Relaxed structures from a DFT study of Y on Hf's site near the interface of amorphous HfO2 on amorphous InGaZn4O7

They can include metastable forms and reference structures, such as a clean host or a free molecule. Learned potentials proposed many of the starting structures, and made any amorphous part.

A periodic cell (Ga11Hf39In11O157YZn44, charge -1), relaxed in HSE06:
263
Lattice="11 0 0 0 11 0 0 0 26.5684" pbc="T T T"
O 4.389 8.601 0.139
O 10.945 7.101 0.552
O 2.94 6.473 0.664
In 1.46 2.504 0.837
O 6.773 8.944 0.911
O 9.712 9.483 0.877
Zn 0.157 10.772 1.045
Zn 7.342 7.078 1.101
O 6.164 5.527 1.32
Zn 5.909 1.765 1.411
Zn 2.857 8.357 1.448
O 1.281 4.462 1.459
O 1.858 9.952 1.497
O 5.16 10.955 1.506
In 7.981 10.484 1.57
O 10.864 1.571 2.016
Zn 4.423 6.028 1.972
Zn 3.32 0.06 2.15
Zn 10.163 7.909 2.177
O 7.826 1.409 2.282
O 2.625 1.862 2.456
Zn 5.529 9.13 2.49
O 5.412 3.195 2.586
O 8.891 4.104 2.687
Zn 6.912 4.351 2.703
Ga 9.302 2.344 2.762
O 8.429 7.226 2.779
O 4.224 7.798 2.887
Zn 1.483 5.167 3.196
O 3.463 5.401 3.6
O 7.038 9.942 3.567
Zn 0.989 1.837 3.704
In 3.742 3.197 3.72
O 0.117 6.493 3.659
O 10.253 9.162 3.917
O 3.97 10.588 4.01
In 9.039 5.692 4.119
Zn 5.769 0.201 4.406
O 1.731 3.518 4.417
Zn 8.208 8.669 4.424
O 9.958 1.871 4.499
O 7.087 4.874 4.621
Ga 3.599 7.024 4.617
O 2.18 8.353 4.575
Zn 10.134 10.935 4.729
Ga 0.399 7.944 4.768
O 5.016 2.072 5.036
O 1.266 0.3 5.082
Ga 2.726 10.028 5.166
Zn 6.367 3.36 5.496
O 8.277 7.189 5.658
O 5.037 7.379 5.708
Zn 1.042 4.684 5.883
O 10.037 4.955 5.852
Zn 9.563 3.055 6.096
Zn 6.519 6.146 6.08
O 8.88 10.41 6.104
O 2.38 6.091 6.2
O 5.988 10.838 6.391
Ga 1.189 1.351 6.633
O 0.083 7.938 6.571
O 7.765 2.416 6.727
Zn 4.676 1.32 6.775
Zn 5.3 8.957 6.824
Ga 7.665 0.503 6.938
O 0.474 3 6.902
O 5.349 4.505 6.882
O 3.266 9.497 6.884
In 9.453 6.58 7.313
O 2.853 1.121 7.378
Zn 10.181 9.575 7.36
Zn 3.71 5.341 7.452
Zn 1.993 7.69 7.542
O 0.087 0.319 7.683
O 7.615 5.551 7.97
In 6.561 3.694 8.435
O 6.263 8.349 8.415
O 5.227 2.045 8.51
Ga 2.663 10.473 8.48
O 7.668 0.273 8.744
Zn 0.63 3.912 8.694
O 10.678 5.6 8.707
O 9.359 8.409 8.729
O 3.476 6.904 8.753
O 1.43 9.128 8.834
O 2.592 4.173 8.891
Zn 3.309 2.387 9.214
Ga 0.239 0.955 9.414
Zn 5.721 0.549 9.625
In 6.743 6.513 9.595
O 4.17 10.263 9.628
Zn 4.555 8.327 9.676
O 2.039 0.818 9.796
O 10.651 2.62 9.759
In 7.681 9.379 9.815
O 5.351 4.956 10.022
In 10.895 8.983 10.274
Zn 8.257 1.39 10.418
O 7.361 3.164 10.395
In 3.296 5.564 10.403
Ga 10.276 5.959 10.439
O 10.091 10.931 10.353
O 8.438 6.139 10.852
O 6.228 8.057 10.916
O 4.05 2.153 11.047
O 0.506 7.17 11.034
O 6.906 0.044 11.094
Zn 5.56 3.395 11.359
O 8.968 8.926 11.47
In 3.295 0.05 11.551
Zn 8.451 4.301 11.625
O 3.732 7.334 11.557
Zn 10.777 2.647 11.72
O 10.467 4.586 11.67
O 1.545 9.901 11.925
O 2.421 4.752 12.128
Zn 2.026 8.052 12.101
Zn 9.456 10.681 12.234
O 9.081 1.653 12.284
Zn 2.745 2.726 12.444
Zn 8.244 7.456 12.492
Ga 5.159 8.025 12.568
O 4.726 9.812 12.578
O 1.05 1.821 12.839
Zn 6.373 10.848 12.944
Zn 0.632 5.483 13.026
O 5.177 4.038 13.169
O 6.503 7.039 13.393
O 3.76 0.965 13.454
O 8.2 4.148 13.548
O 1.425 7.185 13.71
Zn 1.049 10.902 13.706
O 6.562 1.652 13.805
Zn 3.502 4.989 13.791
Ga 8.277 2.321 13.858
O 9.448 6.79 13.879
O 10.169 10.007 13.885
Zn 6.508 5.118 13.959
Zn 10.743 8.151 14.274
O 7.136 9.609 14.284
O 2.994 3.195 14.412
O 10.917 4.524 14.593
O 4.497 8.153 14.626
Zn 4.08 10.294 14.585
Hf 4.801 2.253 14.7
O 2.236 9.71 14.861
Y 0.985 2.707 15.014
O 9.333 1.603 15.182
Hf 9.271 5.354 15.319
Hf 2.558 7.738 15.391
Hf 8.722 10.342 15.375
O 3.076 5.781 15.496
Hf 6.483 7.862 15.496
O 0.931 0.711 15.565
O 7.224 5.924 15.607
O 4.764 0.701 16.028
O 5.115 3.799 16.055
O 0.607 8.007 16.115
O 8.43 8.373 16.117
O 8.218 3.828 16.251
O 7.536 0.507 16.537
O 10.175 10.026 16.678
Hf 1.277 10.263 16.849
O 1.894 3.323 16.937
O 5.372 6.572 17.03
O 5.823 9.114 16.963
O 9.805 6.062 17.147
Hf 8.747 2.112 17.209
Hf 3.393 4.633 17.154
O 2.886 8.725 17.183
Hf 6.596 4.725 17.371
Hf 10.052 8.061 17.448
Hf 5.845 0.069 17.656
O 1.902 0.674 18.089
O 10.274 3.528 18.053
Hf 4.458 7.914 18.187
O 10.128 1.065 18.321
O 7.237 2.844 18.314
O 2.989 6.207 18.392
Hf 0.927 2.306 18.539
O 4.892 4.24 18.527
O 0.288 9.372 18.655
O 7.678 5.806 18.767
O 8.728 8.642 18.929
O 7.479 0.243 19.008
O 4.732 9.867 18.959
O 5.09 1.472 19.223
Hf 9.559 5.093 19.191
O 2.312 3.767 19.35
O 0.318 6.835 19.386
Hf 9.359 10.592 19.548
O 5.62 7.408 19.843
Hf 4.19 3.21 20.114
Hf 1.853 5.654 20.13
Hf 7.197 1.95 20.289
Hf 7.65 7.65 20.296
O 8.645 3.593 20.36
Hf 1.046 8.732 20.371
O 0.613 1.967 20.545
O 2.386 10.278 20.564
Hf 4.348 10.935 20.558
O 2.732 7.556 20.689
O 10.921 4.65 20.753
O 8.961 1.081 20.85
O 8.977 6.373 20.945
O 5.91 3.374 21.127
O 10.864 10.307 21.055
O 3.332 1.626 21.194
O 3.616 5.018 21.229
O 8.342 9.482 21.297
O 6.154 0.486 21.431
Hf 9.986 2.699 21.575
Hf 4.685 7.332 21.676
Hf 1.573 0.679 21.833
O 4.709 9.407 21.891
O 10.95 7.956 22.078
O 6.702 7.949 22.165
O 1.402 5.904 22.336
Hf 10.225 5.857 22.463
O 7.88 2.509 22.688
O 5.764 5.853 22.674
Hf 6.589 10.004 22.707
Hf 9.87 9.832 22.84
O 10.84 1.124 22.953
O 1.762 3.252 22.984
Hf 6.556 4.033 22.977
O 1.633 9.701 23.009
O 10.31 3.904 23.202
Hf 2.98 4.673 23.165
O 8.288 5.455 23.449
O 3.57 7.234 23.377
Hf 1.543 7.691 23.452
O 4.634 3.458 23.639
O 8.274 10.85 23.567
O 2.349 0.974 23.784
O 8.831 8.238 23.79
Hf 7.106 7.045 24.096
O 5.728 0.571 24.237
Hf 0.549 2.448 24.477
O 10.974 6.702 24.488
O 6.053 8.862 24.503
Hf 7.764 1.477 24.651
O 10.777 9.644 24.735
Hf 4.057 1.857 24.847
Zn 9.143 4.105 24.893
O 2.474 5.646 24.887
O 7.179 3.546 24.974
Hf 1.832 10.411 24.993
O 9.545 2.074 25.113
O 5.593 6.103 25.272
O 2.152 8.393 25.271
Hf 3.904 7.145 25.483
O 2.4 2.874 25.596
Hf 9.85 8.073 25.637
O 10.994 4.082 25.738
O 3.662 10.996 25.744
O 8.194 6.971 25.911
O 0.817 0.86 26.049
Hf 5.558 10.16 26.055
O 7.28 0.361 26.315
Zn 5.897 4.377 26.26
O 5.101 2.578 26.372
Hf 1.083 5.63 26.396

A periodic cell (Ga11Hf39In11O157YZn44, net moment 1 μB), relaxed in HSE06:
263
Lattice="11 0 0 0 11 0 0 0 26.5684" pbc="T T T"
O 4.381 8.611 0.143
O 10.948 7.103 0.547
O 2.938 6.477 0.662
In 1.469 2.494 0.838
O 6.776 8.954 0.901
O 9.717 9.487 0.866
Zn 0.172 10.767 1.045
Zn 7.34 7.086 1.099
O 6.166 5.532 1.324
Zn 5.911 1.771 1.402
Zn 2.849 8.362 1.441
O 1.291 4.455 1.46
O 5.155 10.963 1.514
O 1.848 9.947 1.564
In 7.988 10.493 1.557
O 10.874 1.566 2.017
Zn 4.419 6.025 1.962
Zn 3.321 0.057 2.173
Zn 10.174 7.912 2.171
O 7.829 1.407 2.295
O 2.63 1.863 2.466
Zn 5.538 9.14 2.481
O 5.421 3.197 2.59
O 8.904 4.101 2.679
Zn 6.925 4.352 2.695
Ga 9.312 2.341 2.757
O 8.439 7.222 2.775
O 4.24 7.802 2.873
Zn 1.487 5.157 3.202
O 3.466 5.41 3.611
O 7.053 9.936 3.564
Zn 0.997 1.836 3.713
In 3.749 3.2 3.721
O 0.126 6.485 3.657
O 10.265 9.15 3.913
O 3.993 10.576 4.025
In 9.06 5.68 4.112
Zn 5.794 0.219 4.381
O 1.744 3.516 4.433
Zn 8.215 8.634 4.388
O 9.971 1.866 4.496
O 7.108 4.864 4.617
Ga 3.643 7.047 4.581
O 2.198 8.332 4.595
Zn 10.145 10.926 4.708
Ga 0.41 7.932 4.765
O 5.025 2.068 5.037
O 1.278 0.288 5.096
Ga 2.739 10.017 5.169
Zn 6.372 3.357 5.482
O 8.295 7.175 5.656
O 5.062 7.375 5.696
Zn 1.061 4.663 5.911
O 10.059 4.942 5.851
Zn 9.579 3.048 6.089
Zn 6.541 6.135 6.07
O 8.921 10.425 6.117
O 2.38 6.066 6.285
O 6.028 10.85 6.378
O 0.089 7.918 6.568
Ga 1.196 1.329 6.651
O 7.78 2.417 6.739
Zn 5.377 8.982 6.729
Zn 4.684 1.303 6.768
Ga 7.7 0.507 6.938
O 0.471 2.971 6.926
O 5.377 4.505 6.886
O 3.309 9.486 6.878
In 9.482 6.549 7.305
Zn 10.199 9.556 7.347
O 2.866 1.113 7.395
Zn 3.724 5.289 7.481
Zn 2.003 7.64 7.546
O 0.147 0.268 7.73
O 7.659 5.509 7.97
O 6.365 8.335 8.329
In 6.6 3.649 8.411
O 5.254 2.018 8.508
Ga 2.682 10.441 8.461
O 7.72 0.261 8.749
Zn 0.653 3.871 8.72
O 10.675 5.548 8.732
O 9.399 8.383 8.731
O 1.486 9.062 8.843
O 2.621 4.132 8.894
O 3.513 6.877 8.852
Zn 3.338 2.345 9.216
Zn 4.656 8.343 9.424
Ga 0.283 0.902 9.461
Zn 5.785 0.521 9.596
In 6.769 6.438 9.582
O 4.234 10.245 9.56
O 2.087 0.757 9.825
O 10.732 2.571 9.836
In 7.71 9.338 9.776
O 5.372 4.89 10.004
In 10.922 8.918 10.257
Zn 8.283 1.378 10.43
O 7.391 3.134 10.395
In 3.329 5.477 10.439
O 10.153 10.861 10.407
Ga 10.274 5.89 10.465
O 6.11 7.971 10.814
O 8.432 6.104 10.885
O 6.945 0 11.102
O 4.068 2.112 11.062
O 0.506 7.114 11.057
Zn 5.591 3.354 11.348
In 3.389 0.001 11.506
O 8.922 8.861 11.464
Zn 8.437 4.261 11.667
O 10.438 4.539 11.725
Zn 10.816 2.608 11.798
O 1.661 9.789 11.864
O 3.728 6.913 12.021
O 2.306 4.609 12.079
Zn 2.079 7.932 12.07
Zn 9.332 10.625 12.217
O 9.099 1.633 12.303
Zn 2.761 2.653 12.478
Zn 8.249 7.4 12.526
Ga 5.178 7.966 12.476
O 4.741 9.73 12.483
O 1.051 1.718 12.983
Zn 6.32 10.836 12.95
O 5.204 4.044 13.133
Zn 0.611 5.492 13.054
O 6.473 7.074 13.443
O 3.849 0.922 13.462
Zn 1.034 10.781 13.472
O 8.201 4.142 13.599
Zn 3.514 5.083 13.616
O 1.366 7.264 13.735
O 6.603 1.642 13.821
Ga 8.319 2.311 13.887
O 9.468 6.77 13.898
O 10.186 10.043 13.859
Zn 6.486 5.106 14.051
Zn 10.7 8.179 14.325
O 7.159 9.642 14.287
O 3.042 3.224 14.4
O 10.964 4.503 14.639
Hf 4.856 2.309 14.695
Zn 4.03 10.382 14.716
O 4.45 8.404 14.769
O 2.044 9.995 14.984
Y 1.061 2.735 15.082
O 9.408 1.588 15.201
Hf 9.288 5.338 15.341
O 3.134 5.911 15.359
Hf 2.549 7.827 15.354
Hf 8.729 10.389 15.374
Hf 6.486 7.921 15.51
O 7.263 5.976 15.645
O 5.218 3.891 15.976
O 4.772 0.796 16.078
O 8.444 8.424 16.12
O 0.625 8.033 16.158
O 8.246 3.825 16.269
O 7.557 0.535 16.554
O 0.995 1.201 16.572
O 10.237 10.063 16.614
O 1.981 3.551 16.955
O 5.322 6.586 17.004
O 5.878 9.142 17.017
Hf 1.259 10.23 16.974
Hf 3.495 4.818 17.059
O 9.809 6.086 17.156
O 2.882 8.791 17.178
Hf 8.765 2.111 17.257
Hf 6.635 4.736 17.394
Hf 10.035 8.076 17.455
Hf 5.856 0.115 17.695
O 10.305 3.551 18.07
Hf 4.463 7.961 18.187
O 2.131 0.595 18.325
O 7.253 2.877 18.333
O 10.093 1.067 18.402
Hf 0.938 2.361 18.436
O 2.996 6.266 18.387
O 4.891 4.259 18.48
O 0.299 9.377 18.659
O 7.684 5.85 18.774
O 8.73 8.673 18.933
O 7.462 0.29 19.039
O 4.722 9.908 18.959
O 5.096 1.508 19.235
Hf 9.564 5.133 19.222
O 2.263 3.76 19.421
O 0.296 6.852 19.393
Hf 9.32 10.623 19.612
O 5.609 7.438 19.836
Hf 4.169 3.24 20.085
Hf 1.839 5.657 20.138
Hf 7.183 1.993 20.348
Hf 7.639 7.677 20.305
O 8.655 3.617 20.364
Hf 1.031 8.734 20.408
O 0.605 1.965 20.484
O 2.365 10.315 20.518
Hf 4.342 10.966 20.57
O 2.707 7.58 20.709
O 10.917 4.675 20.763
O 8.94 1.105 20.91
O 8.966 6.396 20.953
O 5.882 3.426 21.12
O 10.849 10.317 21.067
O 3.332 1.654 21.192
O 3.61 5.058 21.222
O 8.319 9.5 21.304
O 6.137 0.51 21.449
Hf 10.025 2.719 21.55
Hf 4.669 7.343 21.678
Hf 1.564 0.717 21.809
O 4.689 9.427 21.887
O 10.931 7.965 22.086
O 6.685 7.968 22.165
O 1.389 5.914 22.337
Hf 10.204 5.871 22.487
O 7.811 2.519 22.678
O 5.748 5.878 22.679
Hf 6.561 10.021 22.724
O 10.842 1.151 22.937
Hf 9.851 9.845 22.852
O 1.736 3.26 22.965
Hf 6.526 4.056 22.989
O 1.644 9.703 22.973
O 10.288 3.912 23.196
Hf 2.959 4.681 23.157
O 3.562 7.25 23.379
O 8.271 5.471 23.453
Hf 1.536 7.7 23.454
O 4.612 3.473 23.642
O 8.257 10.86 23.575
O 2.353 0.987 23.764
O 8.818 8.252 23.793
Hf 7.093 7.061 24.102
O 5.709 0.574 24.241
Hf 0.532 2.462 24.476
O 10.96 6.707 24.483
O 6.034 8.872 24.508
Hf 7.744 1.496 24.646
O 10.783 9.646 24.718
Hf 4.044 1.867 24.848
Zn 9.127 4.117 24.899
O 2.461 5.659 24.881
O 7.169 3.561 24.982
Hf 1.83 10.426 24.962
O 9.532 2.078 25.098
O 5.586 6.113 25.276
O 2.147 8.412 25.267
Hf 3.897 7.157 25.481
O 2.382 2.888 25.587
Hf 9.847 8.08 25.638
O 3.644 0.008 25.75
O 10.975 4.093 25.734
O 8.192 6.98 25.91
O 0.816 0.857 26.041
Hf 5.544 10.174 26.062
O 7.26 0.389 26.32
Zn 5.889 4.387 26.267
O 5.086 2.59 26.373
Hf 1.08 5.624 26.4

A periodic cell (Ga11Hf40In11O157Zn44), relaxed in r2SCAN:
263
Lattice="11 0 0 0 11 0 0 0 26.5684" pbc="T T T"
O 4.38 8.607 0.122
O 10.942 7.117 0.53
O 2.95 6.459 0.654
O 9.719 9.497 0.833
In 1.506 2.492 0.878
O 6.755 8.97 0.929
Zn 7.343 7.116 1.131
Zn 0.16 10.78 1.076
O 6.182 5.557 1.306
O 1.89 9.963 1.391
Zn 5.891 1.798 1.477
O 1.291 4.46 1.484
Zn 2.887 8.358 1.498
O 5.174 10.982 1.521
In 7.994 10.499 1.602
O 10.871 1.564 2.009
Zn 4.433 5.984 1.992
Zn 3.329 0.038 2.174
Zn 10.172 7.914 2.184
O 7.803 1.447 2.276
O 2.642 1.836 2.498
O 5.371 3.278 2.557
O 8.906 4.125 2.641
Zn 5.549 9.126 2.569
Zn 6.929 4.36 2.698
Ga 9.305 2.361 2.763
O 8.427 7.254 2.771
O 4.245 7.776 2.867
Zn 1.46 5.154 3.246
O 3.445 5.398 3.602
O 0.113 6.508 3.617
O 7.066 9.956 3.582
Zn 0.984 1.826 3.738
In 3.744 3.205 3.78
O 10.279 9.166 3.878
O 4.017 10.531 3.998
In 9.054 5.7 4.113
Zn 5.806 0.235 4.397
O 1.714 3.512 4.443
O 9.963 1.865 4.493
O 2.2 8.335 4.533
Zn 8.23 8.7 4.492
O 7.107 4.86 4.612
Ga 3.609 7.002 4.631
Zn 10.161 10.927 4.708
Ga 0.414 7.943 4.753
O 5.055 2.038 5.026
O 1.28 0.271 5.09
Ga 2.753 10.001 5.166
Zn 6.404 3.339 5.485
O 8.3 7.177 5.662
O 5.082 7.359 5.675
O 10.08 4.94 5.845
Zn 1.071 4.662 5.938
Zn 9.584 3.048 6.102
Zn 6.549 6.117 6.097
O 8.911 10.342 6.079
O 2.423 6.077 6.234
O 6.025 10.819 6.389
O 0.122 7.911 6.565
Ga 1.197 1.314 6.654
O 7.799 2.38 6.726
Zn 5.392 8.953 6.714
Zn 4.699 1.296 6.776
Ga 7.718 0.466 6.922
O 0.469 2.961 6.939
O 5.381 4.471 6.881
O 3.303 9.434 6.876
In 9.498 6.532 7.315
Zn 10.218 9.533 7.346
O 2.874 1.081 7.394
Zn 3.729 5.251 7.467
Zn 2.021 7.637 7.535
O 0.112 0.264 7.728
O 7.678 5.478 7.952
O 6.378 8.29 8.317
In 6.645 3.594 8.401
O 5.25 1.986 8.528
Ga 2.7 10.416 8.459
O 7.747 0.228 8.746
Zn 0.657 3.832 8.734
O 10.712 5.526 8.747
O 9.431 8.361 8.745
O 3.502 6.848 8.841
O 2.622 4.103 8.87
O 1.504 9.04 8.866
Zn 3.342 2.323 9.205
Zn 4.657 8.311 9.374
Ga 0.277 0.88 9.465
Zn 5.829 0.482 9.574
In 6.751 6.4 9.573
O 4.257 10.215 9.571
O 2.086 0.735 9.837
In 7.724 9.292 9.774
O 10.734 2.551 9.896
O 5.366 4.854 10.069
In 10.94 8.88 10.274
Zn 8.333 1.33 10.426
O 7.398 3.065 10.437
In 3.311 5.441 10.431
Ga 10.283 5.845 10.474
O 10.156 10.848 10.451
O 6.071 7.97 10.825
O 8.433 6.066 10.9
O 4.043 2.103 11.081
O 0.523 7.057 11.125
O 6.966 10.969 11.123
Zn 5.587 3.307 11.348
O 8.944 8.82 11.511
In 3.427 10.979 11.479
Zn 8.428 4.205 11.65
O 10.425 4.5 11.772
Zn 10.798 2.567 11.851
O 1.685 9.761 11.899
O 2.286 4.552 12.12
Zn 2.102 7.897 12.082
O 3.742 6.828 12.169
Zn 9.325 10.579 12.249
O 9.117 1.565 12.382
Zn 2.734 2.623 12.472
Zn 8.278 7.329 12.511
Ga 5.197 7.95 12.483
O 4.743 9.738 12.617
Zn 0.626 5.468 13.006
Zn 6.407 10.802 12.961
O 0.985 1.745 13.208
O 5.162 3.964 13.205
O 3.771 0.976 13.491
O 6.509 7.044 13.451
Zn 1.035 10.754 13.469
O 8.213 4.09 13.608
Zn 3.539 5.139 13.57
O 1.378 7.194 13.764
O 6.616 1.601 13.904
O 9.511 6.663 13.894
O 10.205 9.983 13.919
Ga 8.354 2.256 13.958
Zn 6.493 5.088 13.963
Zn 10.703 8.109 14.301
O 7.159 9.589 14.33
O 2.921 3.213 14.483
Zn 4.054 10.318 14.609
Hf 4.852 2.276 14.699
O 0.016 4.334 14.66
O 4.478 8.32 14.81
O 2.065 9.902 14.94
Hf 1.122 2.777 15.081
O 9.504 1.574 15.287
Hf 9.252 5.227 15.296
Hf 2.603 7.727 15.338
O 3.126 5.811 15.405
Hf 8.742 10.295 15.404
Hf 6.506 7.864 15.53
O 7.253 5.901 15.624
O 4.76 0.731 16.064
O 5.111 3.81 16.07
O 8.464 8.345 16.14
O 8.182 3.721 16.242
O 0.641 7.996 16.171
O 1.069 1.108 16.438
O 7.541 0.507 16.501
O 10.224 9.991 16.716
O 1.811 3.514 16.873
Hf 1.24 10.019 16.865
O 5.332 6.578 17.009
Hf 3.421 4.753 17.13
O 9.763 6.002 17.068
O 5.909 9.119 17.055
O 2.898 8.763 17.15
Hf 8.705 2.046 17.293
Hf 6.609 4.736 17.381
Hf 10.081 7.943 17.528
O 1.966 0.894 17.625
Hf 5.836 0.101 17.664
O 10.226 3.563 18.092
Hf 4.472 7.955 18.191
O 10.181 1.062 18.376
O 7.249 2.947 18.379
O 2.962 6.292 18.37
Hf 0.812 2.475 18.536
O 4.885 4.333 18.525
O 7.669 5.904 18.745
O 0.466 9.272 18.68
O 8.773 8.698 18.935
O 7.516 0.405 18.96
O 4.67 9.947 18.953
O 5.066 1.546 19.203
Hf 9.528 5.175 19.231
O 0.131 6.694 19.191
O 2.268 3.844 19.296
Hf 9.313 10.648 19.618
O 5.598 7.469 19.838
Hf 4.178 3.316 20.116
Hf 1.767 5.714 20.121
Hf 7.632 7.726 20.308
Hf 7.193 2.067 20.359
O 8.628 3.688 20.422
O 0.608 2.06 20.504
Hf 1.137 8.939 20.507
O 2.36 10.526 20.464
Hf 4.369 0.045 20.571
O 2.69 7.622 20.672
O 10.91 4.693 20.779
O 8.95 1.172 20.878
O 8.936 6.442 20.971
O 5.878 3.475 21.14
O 10.84 10.434 21.064
O 3.363 1.752 21.22
O 3.542 5.057 21.218
O 8.315 9.56 21.273
O 6.17 0.559 21.423
Hf 9.985 2.792 21.617
Hf 4.67 7.394 21.692
Hf 1.587 0.855 21.887
O 4.672 9.49 21.879
O 10.941 8.019 22.038
O 6.676 8.034 22.164
O 1.368 5.945 22.324
Hf 10.167 5.94 22.531
O 5.756 5.917 22.619
O 7.831 2.582 22.678
Hf 6.557 10.08 22.743
O 1.684 3.202 22.923
O 1.667 9.732 22.905
Hf 9.862 9.897 22.858
O 10.824 1.198 22.966
Hf 6.521 4.108 23.022
O 10.269 3.983 23.242
Hf 2.889 4.66 23.153
O 3.554 7.281 23.369
O 8.247 5.513 23.473
Hf 1.523 7.729 23.455
O 4.588 3.519 23.646
O 8.267 10.92 23.553
O 2.389 0.988 23.795
O 8.825 8.293 23.767
Hf 7.085 7.117 24.112
O 5.716 0.625 24.211
O 10.927 6.749 24.448
Hf 0.5 2.482 24.544
O 6.049 8.925 24.505
Hf 7.729 1.516 24.691
O 10.811 9.669 24.69
Hf 4.07 1.899 24.873
Zn 9.112 4.165 24.947
O 2.412 5.674 24.852
O 7.173 3.591 25.001
Hf 1.859 10.442 25.013
O 9.523 2.103 25.132
O 5.585 6.113 25.232
O 2.147 8.423 25.257
Hf 3.885 7.145 25.488
O 2.379 2.929 25.585
Hf 9.841 8.124 25.653
O 3.667 0.042 25.775
O 10.954 4.127 25.75
O 8.174 7.04 25.906
O 0.812 0.881 26.033
Hf 5.55 10.178 26.11
O 7.299 0.356 26.301
Zn 5.905 4.406 26.306
O 5.124 2.593 26.384
Hf 1.089 5.633 26.445
